DFT results

## diamond-cubic Ge (No. 227), substitutional Mn impurity, at the measured lattice, charge -1, spin 2, about Cs symmetry, nucleus: Ge with 4 Ge at 2.43 to 2.46 Å, 4.02 Å from the atom with the most spin, mean of 2 alike
DD-PBE0 on HSE06 geometries results
remark: the isotropic part lacks core polarization
isotropic ⁷³Ge hyperfine constant: -3.94 MHz
uniaxial part (A∥ − A<sub>iso</sub>)/2 of the Ge-73 hyperfine tensor: -0.16 MHz